According to RPBE//rev-vdW-DF2, the WHBr/W(110) adsorption system (remark: the same calculation in rev-vdW-DF2 missed its lab check) has a formation energy (against W(s) and HBr(g)) of -1.23 eV.
According to HSE06 on r2SCAN geometries, a Ga atom (bonded to 5 O; 3.53 Å from the defect) at an O vacancy holding one H (charge -1; as H on metal; the missing O was bonded to 3 In; nearest metals In at 1.6 Å, In at 2.1 Å, In at 2.2 Å, Ga at 2.9 Å and Ga at 3.5 Å) in amorphous InGaZnO4 (cooled at 3 K/ps) (remark: such values missed their lab check; a learned potential made the glass; metals trap two of the electrons, and in HSE06 such forms are almost never as stable as charge +1) has a quadrupole coupling C_Q of ⁷¹Ga of -12.2 MHz.
At the transition-state theory on optB88-vdW//r2SCAN+rVV10 level, the reaction [S]* + Mo(CO)6 → [S]Mo(CO)5* + CO at a full inhibitor layer of hexanethiol (bound by HexSH → C6H13* + S* + ½ H2; 2.6 per nm²) on clean (110) surface of molybdenum (1.54 nm² cell, gas at 10 Pa) (remark: not checked against measurements; an unconfirmed saddle; the separated products may be too high; with estimated vibrations) shows a log10 of the net rate per site in s⁻¹, ignoring competing reactions (150 °C) of -4.1, a log10 of the net rate per site in s⁻¹, ignoring competing reactions (250 °C) of -3.8 and a log10 of the net rate per site in s⁻¹, ignoring competing reactions (350 °C) of -3.5.
At the ωB97M-V/SMD//B3LYP-D4 level, the oxidation of the Ge–Si bond in SiGe (modeled by the cluster Ge(SiH$_3$)(OH)$_2$-SiH$_3$) by H$_2$O$_2$ combined with HF in aqueous solution (3 further explicit waters, etchant at 1 mol/L, its parts already together, multistep oxidation) (remark: this method missed its lab check; ωB97M-V's barriers for Ge and SiGe are far above those from measured etch rates) shows a gas-phase electronic part of the Gibbs energy barrier at 25 °C of -26.3 kJ/mol, a continuum solvation part of the Gibbs energy barrier at 25 °C of 28.8 kJ/mol, a zero-point part of the Gibbs energy barrier at 25 °C of 5.0 kJ/mol, a thermal enthalpy part of the Gibbs energy barrier at 25 °C of -0.5 kJ/mol and an entropic (-TΔS) part of the Gibbs energy barrier at 25 °C of 53.5 kJ/mol.
At the DFT-LDA level, Bi-doped, O-deficient anatase TiO$_2$ (2 Bi_Ti + 1 V_O in 16 f.u.) (lowest arrangement found, stress-free, space group P-1, the ideal anatase cell's axes a ≤ b) (remark: not checked against measurements; the anatase cell is partly reconstructed) shows a lattice constant a of 3.713 Å, a lattice constant b of 3.793 Å, a lattice constant c of 9.916 Å, a volume per formula unit of 34.88 Å³ and a largest deviation of a cell angle from 90° of 2.5 degrees.
According to harmonic transition-state theory on optB88-vdW//rev-vdW-DF2, O$_2$(ads) → 2 O(ads) on Cp-covered Rh(111) (1.9 Cp nm⁻²) (1.57 nm² cell) (remark: the same calculation in rev-vdW-DF2 missed its lab check on clean surfaces' barriers) has a log10 of the forward rate constant in s⁻¹ (200 °C) of 12.6, a log10 of the forward rate constant in s⁻¹ (300 °C) of 12.6, a log10 of the forward rate constant in s⁻¹ (400 °C) of 12.7 and a log10 of the backward rate constant in s⁻¹ (300 °C, per site at unit coverages) of -9.1.
At the PBE0-D3(BJ)/SMD//B3LYP-D4 with no outer waters level, the aqueous conversion of [TaOCl(OH)3(H2O)]⁻ (distorted octahedral, singlet) to [TaCl(OH)5]⁻ (octahedral, singlet) (balanced by liquid water) (remark: not checked against measurements) shows a standard Gibbs energy change at 25 °C of 0.6 kJ/mol.
At the RPBE on r2SCAN geometries level, a platinum-for-copper substitution in CuAl$_2$ (I4/mcm, #140) (rich limits set by the pure elements or spontaneous vacancies, ignoring other compounds) (remark: not checked against measurements) shows a solution energy (Cu-rich, Pt from bulk Pt) of -1.70 eV and a solution energy (Al-rich, Pt from bulk Pt) of -2.15 eV.